According to r²SCAN-D4/SMD//B3LYP-D4, Si–C bond cleavage in the SiC or SiCO cluster model Si(CH2SiH3)2F-CH2SiH3 by HF2⁻ in aqueous solution (direct mechanism with no adduct intermediate, 3 additional explicit waters, etchant concentration 1 mol/L) (remark: this method missed its lab check) has a Gibbs energy of the reactant complex relative to the separated reactants (25 °C) of 24.8 kJ/mol, a Gibbs energy of the transition state relative to the separated reactants (Si-F forms, Si-C breaks and H transfer, 25 °C) of 145.8 kJ/mol and a Gibbs energy of the product complex relative to the separated reactants (25 °C) of -69.9 kJ/mol. According to ωB97M-V/SMD//B3LYP-D4, the aqueous cleavage of the Ge-O bond of Ge(OH)F2-OGe(OH)3 (a cluster model of GeO2) by H3PO4 (3 further explicit waters, etchant at 1 mol/L, associative path) (remark: this method missed its lab check) has a Gibbs energy of the reactant complex relative to the separated reactants (25 °C) of 7.7 kJ/mol, a Gibbs energy of the first transition state relative to the separated reactants (Ge-O forms, 25 °C) of 13.3 kJ/mol, a Gibbs energy of the first intermediate relative to the separated reactants (adduct, 25 °C) of -13.0 kJ/mol, a Gibbs energy of the second transition state relative to the separated reactants (Ge-O forms, 25 °C) of 3.3 kJ/mol, a Gibbs energy of the second intermediate relative to the separated reactants (adduct, 25 °C) of -11.6 kJ/mol and a Gibbs energy of the third transition state relative to the separated reactants (H transfer, 25 °C) of 3.3 kJ/mol. At the LC-ωPBE-D3(BJ)/SMD//B3LYP-D4 level, the aqueous cleavage of the B-O bond of [B(OH)3-OSiH3]⁻ (a cluster model of borosilicate glass) by F⁻ (3 extra explicit H2O, [etchant] = 1 M, dissociative mechanism) (remark: this method missed its lab check; continuum solvation is poor at so high a charge) shows a Gibbs energy of the reactant complex relative to the separated reactants (25 °C) of 35.6 kJ/mol, a Gibbs energy of the first transition state relative to the separated reactants (B-O breaks, 25 °C) of 69.5 kJ/mol, a Gibbs energy of the intermediate relative to the separated reactants (with the bond broken and nothing in its place, 25 °C) of 39.3 kJ/mol, a Gibbs energy of the second transition state relative to the separated reactants (B-F forms, 25 °C) of 72.8 kJ/mol and a Gibbs energy of the product complex relative to the separated reactants (25 °C) of 43.6 kJ/mol. At the ωB97M-V/C-PCM//B3LYP-D4 level, the aqueous cleavage of the Si-O bond of Si(OH)-O at a bridgehead of the cage Si(OSiH2O)3SiH (a cluster model of SiO2) by HF (1 M etchant, 3 more waters treated explicitly, associative channel) (remark: this method missed its lab check) shows a Gibbs energy of the reactant complex relative to the separated reactants (25 °C) of 29.4 kJ/mol, a Gibbs energy of the first transition state relative to the separated reactants (Si-F forms and H transfer, 25 °C) of 67.0 kJ/mol, a Gibbs energy of the intermediate relative to the separated reactants (adduct, 25 °C) of 57.9 kJ/mol and a Gibbs energy of the product complex relative to the separated reactants (25 °C) of 4.0 kJ/mol. According to DLPNO-CCSD(T)/CBS//B3LYP-D4 plus ωB97M-V/SMD solvation, the reaction SiH(OH)2-SiH3 + HF (Si-Si cleavage, aqueous, Si cluster model) (1 M etchant, 3 more waters treated explicitly, associative channel) (remark: this method missed its lab check) has a Gibbs energy of the reactant complex relative to the separated reactants (25 °C) of 23.7 kJ/mol, a Gibbs energy of the first transition state relative to the separated reactants (Si-F forms and H transfer, 25 °C) of 60.7 kJ/mol, a Gibbs energy of the intermediate relative to the separated reactants (adduct, 25 °C) of 55.3 kJ/mol, a Gibbs energy of the second transition state relative to the separated reactants (Si-Si breaks and 3 H transfers, 25 °C) of 80.1 kJ/mol and a Gibbs energy of the product complex relative to the separated reactants (25 °C) of -117.9 kJ/mol. At the DLPNO-CCSD(T)/CBS//B3LYP-D4 plus ωB97M-V/SMD solvation level, the aqueous reaction Si(NH2)3-N(SiH3)2 + F⁻ (Si–N cleavage, SiN_x cluster model) (1 M etchant, 3 more waters treated explicitly, associative channel) (remark: this method missed its lab check) shows a Gibbs energy of the reactant complex relative to the separated reactants (25 °C) of 30.5 kJ/mol, a Gibbs energy of the first transition state relative to the separated reactants (Si-F forms, 25 °C) of 59.4 kJ/mol, a Gibbs energy of the intermediate relative to the separated reactants (adduct, 25 °C) of 52.1 kJ/mol, a Gibbs energy of the second transition state relative to the separated reactants (Si-N breaks, 25 °C) of 88.2 kJ/mol and a Gibbs energy of the product complex relative to the separated reactants (25 °C) of 17.5 kJ/mol. According to PBE0-D3(BJ)/SMD//B3LYP-D4, the aqueous cleavage of the Ta-O bond of TaO(OH)2-OTaO(OH)2 (a cluster model of Ta2O5) by acetic acid (3 further explicit waters, etchant at 1 mol/L, a path on which the metal first binds the new group) (remark: this method missed its lab check; includes the metal's uptake of water; the metal may hold too few waters; forms with a further bridge, which can be much lower, were left out) has a Gibbs energy of the reactant complex relative to the separated reactants (25 °C) of -47.1 kJ/mol, a Gibbs energy of the first transition state relative to the separated reactants (Ta-O forms, 25 °C) of -39.9 kJ/mol, a Gibbs energy of the first intermediate relative to the separated reactants (with the bond whole and a new group other than water on the metal, 25 °C) of -80.1 kJ/mol, a Gibbs energy of the second transition state relative to the separated reactants (H transfer, 25 °C) of -67.1 kJ/mol, a Gibbs energy of the second intermediate relative to the separated reactants (with the bond whole and a new group other than water on the metal, 25 °C) of -66.0 kJ/mol and a Gibbs energy of the third transition state relative to the separated reactants (Ta-O breaks, 25 °C) of -8.6 kJ/mol. According to LC-ωPBE-D3(BJ)/SMD//B3LYP-D4, the aqueous cleavage of the B-O bond of B(OH)2-OH by H2O2 (keeping its O-O bond) (3 further explicit waters, etchant at 1 mol/L, associative path) (remark: this method missed its lab check) has a Gibbs energy of the reactant complex relative to the separated reactants (25 °C) of 26.8 kJ/mol, a Gibbs energy of the first intermediate relative to the separated reactants (adduct, 25 °C) of 61.2 kJ/mol, a Gibbs energy of the second intermediate relative to the separated reactants (adduct, 25 °C) of 49.6 kJ/mol, a Gibbs energy of the third transition state relative to the separated reactants (B-O breaks, 25 °C) of 59.5 kJ/mol and a Gibbs energy of the product complex relative to the separated reactants (25 °C) of 32.9 kJ/mol. At the ωB97M-V/C-PCM//B3LYP-D4 level, Si-Si bond oxidation by H2O2 in water (silicon cluster model SiH2(OH)-Si(OH)3) (3 more waters included explicitly, 1 mol dm⁻³ etchant, oxidation proceeds stepwise) (remark: this method missed its lab check) shows a Gibbs energy of the reactant complex relative to the separated reactants (25 °C) of 10.7 kJ/mol, a Gibbs energy of the intermediate relative to the separated reactants (adduct, 25 °C) of 82.3 kJ/mol, a Gibbs energy of the second transition state relative to the separated reactants (Si-O forms, Si-Si breaks, O-O breaks and H transfer, 25 °C) of 86.0 kJ/mol and a Gibbs energy of the product complex relative to the separated reactants (25 °C) of -584.0 kJ/mol. At the LC-ωPBE-D3(BJ)/SMD//B3LYP-D4 level, the aqueous cleavage of the Si-P bond of SiH2(OH)-PH2 (a cluster model of phosphorus-doped silicon) by HF (1 M etchant, 3 more waters treated explicitly, associative channel) (remark: this method missed its lab check) shows a Gibbs energy of the reactant complex relative to the separated reactants (25 °C) of 23.7 kJ/mol, a Gibbs energy of the first transition state relative to the separated reactants (Si-F forms and 2 H transfers, 25 °C) of 52.4 kJ/mol, a Gibbs energy of the intermediate relative to the separated reactants (adduct, 25 °C) of 54.2 kJ/mol and a Gibbs energy of the product complex relative to the separated reactants (25 °C) of -60.4 kJ/mol. At the r²SCAN-D4/SMD//B3LYP-D4 level, the oxidation of the SiGe model compound SiH2(GeH3)–H at the Si–H bond with HO2⁻ in aqueous solution (3 more waters included explicitly, 1 mol dm⁻³ etchant, oxidation proceeds stepwise) (remark: this method missed its lab check) shows a Gibbs energy of the reactant complex relative to the separated reactants (25 °C) of 18.5 kJ/mol, a Gibbs energy of the first transition state relative to the separated reactants (Si-O forms, 25 °C) of 32.5 kJ/mol, a Gibbs energy of the intermediate relative to the separated reactants (adduct, 25 °C) of 10.3 kJ/mol, a Gibbs energy of the second transition state relative to the separated reactants (H-O forms, Si-H breaks, O-O breaks and H transfer, 25 °C) of 37.8 kJ/mol and a Gibbs energy of the product complex relative to the separated reactants (25 °C) of -416.0 kJ/mol. At the r²SCAN-D4/SMD//B3LYP-D4 level, the aqueous cleavage of the Ge-N bond of Ge(OH)3-NH2 (a cluster model of the oxidised surface of a nitride of Ge) by H2O2 (keeping its O-O bond) (3 further explicit waters, etchant at 1 mol/L, associative path) (remark: this method missed its lab check) shows a Gibbs energy of the reactant complex relative to the separated reactants (25 °C) of 3.0 kJ/mol, a Gibbs energy of the first transition state relative to the separated reactants (Ge-O forms and 2 H transfers, 25 °C) of 23.3 kJ/mol, a Gibbs energy of the first intermediate relative to the separated reactants (adduct, 25 °C) of -26.2 kJ/mol, a Gibbs energy of the second transition state relative to the separated reactants (Ge-O forms, 25 °C) of 11.1 kJ/mol, a Gibbs energy of the second intermediate relative to the separated reactants (adduct, 25 °C) of -1.4 kJ/mol and a Gibbs energy of the third transition state relative to the separated reactants (3 H transfers, 25 °C) of 5.3 kJ/mol.